Simulation summary

We ran r2SCAN on Se$_{7}$O$_{6}$F$_{30}$ (space group R$\bar{3}$) (remark: doubtful: it includes the strain energy of another functional's geometry) and found that its ΔH$_{f}$ is -1.46 eV/atom. We ran PBEsol on SrLi$_{2}$Ni (space group Cmcm) and found that its ΔH$_{f}$ is 0.09 eV/atom.